{"compound": "β-Ga2O3", "space_group": "C2/m", "system": "Li on Ga's site next to a vacancy of O, charge +2, spin 1, on the Ga site with 4 O at a mean 1.84 Å and the O site with 3 Ga at a mean 1.91 Å, about Cs symmetry, nucleus: Ga with 4 O at 1.83 to 1.87 Å, 3.31 Å from the atom with the most spin, mean of 2 alike", "method": "r2SCAN on HSE06 geometries", "⁶⁹Ga quadrupolar coupling constant C_Q [MHz]": 17.8, "Voronoi spin population of the atom [electrons]": -0.002}
{"compound": "CH3N(CH3)CH2CHNCH3(ads) → CH3N(CH3)CH2CHNCH2(ads) + H(ads) on Al-terminated NiAl(100)", "method": "optB88-vdW//rev-vdW-DF2", "remark": "not checked against measurements", "ΔE_rxn (species adsorbed separately) [eV]": -0.05}
{"compound": "H-covered ZrN(100) at a coverage of 4.8 H atoms/nm², starting from the clean surface", "system": "removal of one surface atom as NH3(g), cell area 0.84 nm²", "method": "RPBE//r2SCAN+rVV10", "remark": "not checked against measurements; a rebuilt layer, which a real surface needn't reach; an upper bound", "energy required for removal at the least strongly held site found, any ligands being taken from the surface [eV]": 1.63}
{"compound": "beryllium interstitial in amorphous Ru72B28", "system": "largest interstitial voids as initial sites, relaxed, arithmetic mean over sites", "method": "DFT (r2SCAN)", "remark": "a learned potential made the glass", "magnetic moment of Be at its equilibrium site [μB]": 0, "d_NN of Be at its relaxed site [Å]": 2.07}